Calculated properties

AlCl3 on Mo(321) by detailed balance with unit sticking on rev-vdW-DF2 (remark: this method missed its lab check on binding energies; some starts fell apart, so it may be short-lived) -> log10 k_des (s⁻¹) at 200 °C -20.0, log10 k_des (s⁻¹) at 300 °C -13.7, log10 k_des (s⁻¹) at 400 °C -9.2
RuOF on Ru(0001) by detailed balance with unit sticking on rev-vdW-DF2 (remark: this method missed its lab check on binding energies) -> log10 k_des (s⁻¹) at 200 °C -34.5, log10 k_des (s⁻¹) at 300 °C -25.5, log10 k_des (s⁻¹) at 400 °C -19.1